Computed values

Al<sub>4</sub>AsP<sub>3</sub> (space group P-43m) / GFN1-xTB (tight binding) / average volume per atom 21.4 Å^3/atom
fcc Ca (space group Fm-3m) / DFT (PBEsol) / crystallographic density D<sub>x</sub> 1.641 g/cm^3 / mean nearest-neighbor separation 3.857 Å / a 5.454 Å / average nearest-neighbor distance at the 12-coordinate Ca site 3.857 Å; vs expt.: density 1.54 g/cm³ (fcc, 293 K, macroscopic), a = 5.582 Å (293 K)
cubic BAs (space group F-43m), +2.4% uniaxial strain along [001], other dimensions held / DFT (PBEsol) / E<sub>strain</sub> 6.581 meV/atom / longitudinal stress in uniaxial tension (+) or compression (−) 6.479 GPa
CaZn<sub>2</sub>Sb<sub>2</sub> (space group P-3m1), +2% biaxial strain in the (0001) plane / DFT (r2SCAN) / E<sub>strain</sub> 6.785 meV/atom / mean in-plane stress σ<sub>∥</sub> (positive = tensile) 2.020 GPa